Computed values

At the DFT (r2SCAN) level, InAlP2 (P-4m2) with C on 1.56% of the P sites (3.4×10²⁰ cm⁻³) (ordered alloy, periodic array of neutral dopants, at the undoped r2SCAN lattice) (remark: not checked against measurements) shows a mean stress-free linear lattice strain of -0.243 %, a fractional change in the c lattice constant if the supercell were relaxed of -0.104 %, a stress-free strain perpendicular to c of -0.312 %, a fractional lattice constant change divided by dopant number density of -7.14 Å³ and a theoretical energy gap change attributable purely to doping-induced lattice strain of -0.020 eV.

According to DFT (r2SCAN), InP (space group F-43m) doped with Tl to 1.2×10²¹ cm⁻³ (6.25% substitution of In) (r2SCAN+rVV10-optimized lattice of the undoped material, ordered uncharged dopants) (remark: not checked against measurements) has a mean stress-free linear lattice strain of 0.133 %, a fractional lattice constant change divided by dopant number density of 1.08 Å³ and a theoretical energy gap change attributable purely to doping-induced lattice strain of -0.023 eV.

According to DFT (r2SCAN), GaAlAs2:Be (P-4m2, [Be] = 6.8×10²⁰ cm⁻³, 6.25% of Al sites) (periodically doped ordered alloy, neutral impurities, r2SCAN cell parameters from before doping) (remark: not checked against measurements) has a mean stress-free linear lattice strain of -0.272 %, a fractional change in the c lattice constant if the supercell were relaxed of -0.256 %, a stress-free strain perpendicular to c of -0.280 %, a fractional lattice constant change divided by dopant number density of -3.98 Å³ and a theoretical energy gap change attributable purely to doping-induced lattice strain of 0.026 eV.

According to DFT (r2SCAN), B-substituted GaN (P63mc, Ga-site dopant fraction 2.78%, dopant concentration 1.2×10²¹ cm⁻³) (periodic dopants in the neutral charge state, lattice vectors of the r2SCAN-relaxed undoped host) (remark: not checked against measurements) has a mean stress-free linear lattice strain of -0.516 %, a fractional change in the c lattice constant if the supercell were relaxed of -0.526 %, a stress-free strain perpendicular to c of -0.512 %, a fractional lattice constant change divided by dopant number density of -4.23 Å³ and a theoretical energy gap change attributable purely to doping-induced lattice strain of 0.104 eV.

At the DFT (r2SCAN) level, Tl-substituted ZnO (P63mc, Zn-site dopant fraction 2.78%, dopant concentration 1.2×10²¹ cm⁻³) (periodic dopants in the neutral charge state, lattice vectors of the r2SCAN-relaxed undoped host) (remark: not checked against measurements) shows a mean stress-free linear lattice strain of 0.473 %, a fractional change in the c lattice constant if the supercell were relaxed of 0.565 %, a stress-free strain perpendicular to c of 0.427 %, a fractional lattice constant change divided by dopant number density of 4.02 Å³ and a theoretical energy gap change attributable purely to doping-induced lattice strain of -0.023 eV.

At the DFT (r2SCAN) level, Ge (Fd-3m) doped with 0.781 at.% substitutional Zn (3.4×10²⁰ cm⁻³) (periodic dopants in the neutral charge state, lattice vectors of the r2SCAN-relaxed undoped host) shows a mean stress-free linear lattice strain of -0.005 % and a fractional lattice constant change divided by dopant number density of -0.16 Å³.

At the DFT (r2SCAN) level, β-Ga2O3 (C2/m) with V on 4.17% of the Ga sites (1.6×10²¹ cm⁻³) (periodic array of neutral dopants, site beside 6 O, at the undoped r2SCAN lattice, site symmetry m) (remark: not checked against measurements) shows a mean stress-free linear lattice strain of 0.090 %, a free-cell lattice strain along a of 0.046 %, a b-axis strain for a fully relaxed cell of 0.140 %, a relaxed-cell strain normal to the ab plane of 0.084 %, a fractional lattice constant change divided by dopant number density of 0.57 Å³ and a theoretical energy gap change attributable purely to doping-induced lattice strain of -0.021 eV.

According to DFT (r2SCAN), BAs (F-43m) with Si on 6.25% of the B sites (2.3×10²¹ cm⁻³) (periodic array of neutral dopants, at the undoped r2SCAN lattice) (remark: not checked against measurements) has a mean stress-free linear lattice strain of 0.994 %, a fractional lattice constant change divided by dopant number density of 4.36 Å³ and a theoretical energy gap change attributable purely to doping-induced lattice strain of 0.031 eV.

According to DFT (r2SCAN), GaP:Cd (F-43m, N_Cd = 3.9×10²⁰ cm⁻³, 1.56% of Ga sites) (periodic dopants in the neutral charge state, lattice vectors of the r2SCAN-relaxed undoped host) (remark: not checked against measurements) has a mean stress-free linear lattice strain of 0.110 %, a fractional lattice constant change divided by dopant number density of 2.84 Å³ and a theoretical energy gap change attributable purely to doping-induced lattice strain of 0.006 eV.

According to DFT (r2SCAN), Fd-3m diamond containing 1.4×10²¹ cm⁻³ of substitutional Sn (0.781% of all C sites) (periodic dopants in the neutral charge state, lattice vectors of the r2SCAN-relaxed undoped host) has a mean stress-free linear lattice strain of 0.808 % and a fractional lattice constant change divided by dopant number density of 5.83 Å³.

At the DFT (r2SCAN) level, InAlP2:C (P-4m2, [C] = 3.4×10²⁰ cm⁻³, 3.12% of In sites) (ordered alloy, periodic array of neutral dopants, at the undoped r2SCAN lattice, site symmetry m) (remark: not checked against measurements; another form is close in energy, and other methods may prefer it) shows a mean stress-free linear lattice strain of -0.308 %, a fractional change in the c lattice constant if the supercell were relaxed of -0.344 %, a stress-free strain perpendicular to c of -0.291 %, a fractional lattice constant change divided by dopant number density of -9.07 Å³ and a theoretical energy gap change attributable purely to doping-induced lattice strain of -0.014 eV.

According to DFT (r2SCAN), InSb:Bi (F-43m, N_Bi = 9.0×10²⁰ cm⁻³, 6.25% of Sb sites) (r2SCAN+rVV10-optimized lattice of the undoped material, ordered uncharged dopants) (remark: not checked against measurements) has a mean stress-free linear lattice strain of 0.184 %, a fractional lattice constant change divided by dopant number density of 2.04 Å³ and a theoretical energy gap change attributable purely to doping-induced lattice strain of -0.034 eV.

According to DFT (r2SCAN), Mo-doped Zn2SnO4 (P4122), 12.5% Mo_Zn, 3.1×10²¹ cm⁻³ (neutral periodic dopants (6 O neighbours), undoped r2SCAN lattice) (remark: not checked against measurements) has a mean stress-free linear lattice strain of 1.050 %, a fractional change in the c lattice constant if the supercell were relaxed of 1.195 %, a stress-free strain perpendicular to c of 0.978 %, a fractional lattice constant change divided by dopant number density of 3.40 Å³ and a theoretical energy gap change attributable purely to doping-induced lattice strain of -0.135 eV.

According to DFT (r2SCAN), cubic SrTiO3 (Pm-3m) containing 2.1×10²¹ cm⁻³ substitutional Sb on Ti sites (12.5% site fraction) (periodic dopants in the neutral charge state, lattice vectors of the r2SCAN-relaxed undoped host) (remark: not checked against measurements; forms that distort the whole host were lower) has a mean stress-free linear lattice strain of 0.395 %, a fractional lattice constant change divided by dopant number density of 1.88 Å³ and a theoretical energy gap change attributable purely to doping-induced lattice strain of -0.027 eV.

According to r2SCAN+rVV10, Br-substituted 2H-WSe2 (P63/mmc, 2.08% of Se replaced, N_Br = 6.7×10²⁰ cm⁻³) (bulk layered phase, periodic dopants (q = 0), cell fixed to the undoped r2SCAN+rVV10 lattice) (remark: not checked against measurements; rough, as the carriers share unlike valleys) has a mean stress-free linear lattice strain of -0.063 %, a fractional change in the c lattice constant if the supercell were relaxed of -0.053 %, a stress-free strain perpendicular to c of -0.068 %, a fractional lattice constant change divided by dopant number density of -0.94 Å³ and a theoretical energy gap change attributable purely to doping-induced lattice strain of -0.002 eV.

According to r2SCAN+rVV10, Nb-doped HfS2 (P3̅m1), 4.17% Nb_Hf, 6.2×10²⁰ cm⁻³ (bulk layered crystal, periodic array of neutral dopants, at the undoped r2SCAN+rVV10 lattice, site symmetry 2/m) (remark: not checked against measurements; another form is close in energy, and other methods may prefer it) has a mean stress-free linear lattice strain of -0.123 %, a fractional change in the c lattice constant if the supercell were relaxed of -0.009 %, a stress-free strain perpendicular to c of -0.180 %, a fractional lattice constant change divided by dopant number density of -1.98 Å³ and a theoretical energy gap change attributable purely to doping-induced lattice strain of -0.013 eV.